{"compound": "monoclinic lithium metavanadate", "space_group": "C2/c", "method": "r²SCAN+U", "magnetization M [Bohr magnetons per atom]": 0.00}
{"compound": "Mn3Al2O8", "space_group": "C2/m", "method": "r²SCAN+U", "remark": "the magnetic order is undecided", "magnetization M [Bohr magnetons per atom]": 0.85}